Simulation summary

| formula | space group | case | method | remark | result |
|---|---|---|---|---|---|
| ZnTeO$_{4}$ | P2/c, No. 13 | - | PET-OMAD-S (machine-learned potential) | - | B$_{0}$ 134 GPa |
| MoGe | Cmcm, No. 63 | at the lattice parameters of MoSi | DFT-LDA | - | density of electronic states g(E) within roughly 0.2 eV on either side of the Fermi level 0.601 states/eV per atom; ⟨v$_{F}$⟩ 3.579 10⁵ m/s |
| In$_{2}$PbF$_{4}$ | I4/mmm, No. 139 | - | rVV10 | - | atomic volume 19.8 Å³ per atom |
| Cu3Zn | P4/mmm | - | LDA (VWN) | - | calculated E$_{gap}$ 0.00 eV |
| Sc$_{3}$AlC | Cmmm, No. 65 | at the lattice parameters of Sc$_{3}$AlO | optB86b-vdW | - | density of electronic states g(E) within roughly 0.2 eV on either side of the Fermi level 0.635 states/eV per atom |
| Mg5Se4Te | R3m | - | vdW-DF | - | atomic volume 29.6 Å³ per atom |
| Na$_{2}$TiCl$_{6}$ | P$\bar{3}$m1, No. 164 | - | r2SCAN meta-GGA | doubtful | CBM effective mass 2.28 m_0 |
| Ru$_{3}$Ni$_{3}$Ge$_{2}$Si | P$\bar{6}$2m, No. 189 | - | DFT-LDA | doubtful: it includes the strain energy of another functional's geometry | formation energy from the elements -0.36 eV atom⁻¹ |
| TiW$_{2}$C$_{2}$ | Immm, No. 71 | - | DFT (PBEsol) | - | formation energy from the elements -0.38 eV atom⁻¹ |
| Ti$_{3}$Ni$_{2}$Ga | P4/mmm, No. 123 | - | DFT (PBEsol) | - | lowest zone-centre optic mode frequency (negative when imaginary) 92.52 1/cm |
| V$_{2}$S | P4/nmm, No. 129 | - | HSE06+D3(BJ) | - | atomic volume 12.6 Å³ per atom |
| CaSnTe$_{2}$ | P4/mmm, No. 123 | - | r2SCAN meta-GGA | - | calculated E$_{g}$^dir 0.426 eV |